Computed values

Crystal; Case; Functional; Remark; Single-point removal energy of neutral SiH with no geometry optimization [eV]
H-passivated Si(110) (one H per top-layer Si); recoil ejection of SiH from the surface, kick 50° from the outward normal at a random open azimuth to the group SiH as a whole, which has 3 Si-Si bonds to the surface and whose Si lies 1.22 Å below the highest atom, 1.25 nm² cell at 0 K; HSE06 on r2SCAN geometries; the same calculation in r2SCAN missed its lab check on differences between elements' cohesive energies; 7.37